- MnKRbF4 (I4mm), +1.5% biaxial strain in the (100) plane: GGA-PBE mh* (harmonic average over directions) 1.242 m_e, maximum spin magnetic moment on a single atom 4.464 Bohr magnetons, strain energy Es 1.478 meV atom⁻¹, ⟨σ∥⟩ (tension positive) 1.081 GPa
- Sb2S3, sheet, +2.4% uniaxial strain along a shortest lattice vector: GGA-PBE calculated lowest direct band-gap energy E_dir 1.016 eV
- WMoO6 (P21), +1% uniaxial strain along [100]: GGA-PBEsol strain energy Es 0.397 meV atom⁻¹, stress along the uniaxial loading direction (positive for tension) 1.061 GPa
- KGeI3 (Pm-3m): GGA-PBEsol arithmetic mean of the Voigt and Reuss shear moduli 11.35 GPa, aggregate Young's modulus Y (VRH) 28.86 GPa, C11 50.05 GPa, C12 6.57 GPa, C44 7.11 GPa
- In5PAs2Sb2 (R3m), -3% biaxial strain in the (0001) plane: GGA-PBE (remark: doubtful: the average over energy may be far from the value at the Fermi level itself, and can even change the other way) N(E) within ~0.2 eV of EF 0.054 states/eV per atom
- ordered Al0.75In0.25P (P-43m), -0.5% biaxial strain in the (001) plane: GGA-PBE CBM effective mass 0.45 m_e
- GaLiS2 (P21), +3.6% uniaxial strain along [100]: GGA-PBEsol first-shell Ga bond distance (max.) 2.405 angstrom, mean lateral strain ε_lat -1.125 %
- Cr2TiMoN4 (P2/m): GGA-PBE N(E) within ~0.2 eV of EF 0.495 states/eV per atom, spin polarisation near the Fermi level 19.80 %, maximum spin magnetic moment on a single atom 2.245 Bohr magnetons
- ordered PbS0.5Se0.5 (C2/m), +2% biaxial strain in the (001) plane: r²SCAN strain energy Es 6.867 meV atom⁻¹, ⟨σ∥⟩ (tension positive) 1.952 GPa
- KFe3Al8O17 (Cm): PBE+U maximum spin magnetic moment on a single atom 4.280 Bohr magnetons
- ordered Pb2SnS2Te0.5Se0.5 (Amm2), +1% biaxial strain in the (001) plane: GGA-PBE first-shell Se bond distance (max.) 3.121 angstrom, out-of-plane strain normal to (001) -1.255 %
- LiLaZn4Ge4 (P4mm), -3% uniaxial strain along [110]: GGA-PBEsol mean lateral strain ε_lat 0.980 %
- In3P2As (I-4m2): PET-OMAD-S (machine-learned potential) (remark: without LO-TO splitting) top zone-centre optical mode 314 cm-1
- PtVTe4 (P2/m), +2.4% biaxial strain in the (001) plane: GGA-PBEsol mean atomic volume 25 Å3/atom
- CoO (R-3m): r²SCAN magnetic moment 0.0 μB/atom
- ordered NiGe0.5Si0.5 (Pmn21), +2.4% uniaxial strain along [001]: GGA-PBE mean atomic volume 13 Å3/atom